interstitial fluorine in amorphous indium gallium zinc oxide (In:Ga:Zn = 3:2:1) was studied in HISS (remark: a learned potential made the glass; not checked against measurements; a lower hop is often missed; one hop doesn't show how mobile it is), where its standard deviation over sites of the lowest single-hop barrier (charge -1, F moves to another place) equals 0.37 eV.
one F atom replacing one O atom in amorphous In-Zn oxide (In:Zn atomic ratio 1:1) was studied in HISS (remark: a learned potential made the glass; not checked against measurements; a lower hop is often missed; one hop doesn't show how mobile it is; the sites that gave a value needn't be typical), where its standard deviation over sites of the lowest single-hop barrier (charge +1, F moves to another place) equals 0.69 eV.